First-principles data

- layered h-Al0.75Sc0.25N (constrained flat) doped with 2.08 cat.% Hf and with C on 2.08% of the anion sites, σ = 0, single SQS configuration, Al35Sc12HfCN47: HSE06 on r2SCAN+rVV10 geometries (remark: not checked against measurements) highest filled level relative to the wurtzite phase's (aligned at the anions) 0.73 eV, lowest empty level relative to the wurtzite phase's (aligned at the anions) -0.30 eV